First-principles data

| Formula | Space group | System | Theory | Remark | log10 of the mass-transport (non-tracer) diffusion coefficient of Pd along the c axis in cm²/s at 100 °C | log10 of the mass-transport (non-tracer) diffusion coefficient of Pd along the c axis in cm²/s at 300 °C | log10 of the mass-transport (non-tracer) diffusion coefficient of Pd along the c axis in cm²/s at 400 °C |
|---|---|---|---|---|---|---|---|
| Pd2Si | P-62m | stoichiometric crystal | RPBE + transition-state theory with r2SCAN vibrations | the same calculation in r2SCAN missed its lab check on diffusion in compounds; the vibrations may not be converged with the k-points; the crystal distorts easily, so it may depend on the cell; may be far off, as the crystal is nearly unstable; a lower path may exist | -25.3 | -17.8 | -15.9 |